Computed values

At the DFT (PBEsol) level, Pb2SnSSe2 (space group No. 44) (remark: without LO-TO splitting) shows a top optical phonon of 177 cm-1. At the rVV10 level, a two-dimensional (2D) nanosheet of LiZnCl3 (space group No. 12) (thickness of 2 layers) shows an ionization energy of 7.8 eV.